ordered Cs0.5Rb0.5BF4 (space group R-3m, rhombohedral) | DFT-HSE06 | calculated E_g 10.10 eV
CsIn2PuBr6 (space group P1, triclinic) | r2SCAN+rVV10 | calculated E_g 1.01 eV
Ni4Ga3Ge (space group R3, rhombohedral) | DFT-r2SCAN | calculated E_g 0.00 eV
Mg2VBr6 (space group P-31m) | DFT-HSE06 | calculated E_g 4.40 eV
MgGeWO6 (space group P-31c) | DFT-HSE06 | calculated E_g 3.92 eV
CaTcF6 (space group R-3, rhombohedral) | DFT-r2SCAN | calculated E_g 2.90 eV
PbFe2F8 (space group I-42m, tetragonal) | DFT-HSE06 | calculated E_g 4.18 eV
Sr3TeO4I2 (space group Amm2) | DFT-HSE06 | calculated E_g 4.25 eV
SbICl4 (space group P1, triclinic) | DFT-HSE06 | calculated E_g 1.74 eV
BaAsN (space group P-6m2, hexagonal) | r2SCAN+rVV10 | calculated E_g 0.10 eV
tavorite LiMn(PO4)F | DFT-HSE06 | calculated E_g 3.12 eV
C14H15AlBCl4NO2 (space group P-1, triclinic) | DFT-HSE06 | calculated E_g 4.01 eV
Y4SiTe2S (space group P2/m, monoclinic) | DFT-HSE06 | calculated E_g 0.00 eV
Na2CrF4 (space group P21/c) | DFT-HSE06 | calculated E_g 3.66 eV
RbZnInBr4 (space group P2_1/m, monoclinic) | r2SCAN+rVV10 | calculated E_g 3.47 eV
NiSc6Se5 (space group C2/m, monoclinic) | DFT-r2SCAN | calculated E_g 0.00 eV